Computed values

HfSi2Zr in Pmc2_1, orthorhombic, (010) face, 15.9-Å-thick slab; DFT (PBE); mean nearest-neighbour distance: 2.582 angstrom; film thickness (nucleus to nucleus): 14.80 angstrom; smallest interatomic separation: 2.425 angstrom
BrClCu2 in Pmc2_1, orthorhombic, (010) face, 6.6-Å-thick slab; DFT (PBE) (remark: doubtful: it includes the strain energy of another functional's geometry); specific surface energy: -0.03 J/m²
AgCl6InK2 in Fm-3m, cubic; DFT (PBEsol); formation energy from the elements: -1.37 eV per atom
Ga3AlS6 in R3; DFT (PBEsol); formation energy from the elements: -0.70 eV per atom
Al4Cu in Immm, orthorhombic, (110) face, 9.0-Å-thick slab; DFT (LDA); near-Fermi-level density of states (DOS, window half-width ≈ 0.2 eV): 0.384 states/eV per atom
AlSbSe3 in P3m1, trigonal, neutral Al interstitial (Al(i)), cell size N_atoms = 35; PBE+D3(BJ); largest host-atom relaxation distance: 1.778 angstrom
NaLiTaNbS6 in R3; PET-OMat-S (machine-learned potential); formation energy from the elements: -1.00 eV per atom
zinc-blende AlP in F-43m, cubic, (110) face, 13.6-Å-thick slab; DFT (PBE); calculated energy gap: 1.09 eV [measured: bulk AlP (zincblende, F-43m): band gap = 2.45 eV (298 K, indirect)]
trigonal LiNbO3, (11-20) face, 7.6-Å-thick slab; PET-OMAD-S (machine-learned potential); specific surface energy: 1.20 J/m²
MgZnCd3O5 in Cm; SevenNet-0 (machine-learned potential); formation energy from the elements: -1.43 eV per atom
MoReSn2S8 in Pmm2, Sb substituting for Sn (site 2 of 2), 1 in 4; PET-OMat-S (machine-learned potential) (remark: doubtful: it includes the strain energy of another functional's geometry); energy of substitution: 0.51 eV
Hf2ZrScSi2Ge2 in Pm; DFT (PBEsol); near-Fermi-level density of states (DOS, window half-width ≈ 0.4 eV): 0.389 states/eV per atom; enthalpy of mixing ΔH_mix from the Pmn21 end members HfZrSiGe and HfScSiGe: 0.697 meV per atom
CdO in P4_2/mnm, tetragonal; DFT (PBE); cell length a: 6.232 angstrom; unit cell dimension c: 3.669 angstrom
Ga2SeTe2 in Cc, monoclinic; DFT (PBEsol); formation energy from the elements: -0.36 eV per atom
Fe2Ni3 in C2/m, (100) surface, 7.1 Å film; DFT (LDA); vacuum work function: 4.27 eV
Ge3Si2Sn in P3m1, trigonal, (11-20) face, film thickness: 8.1 Å, termination: H; DFT (PBEsol); E_vac − E_CBM: 3.42 eV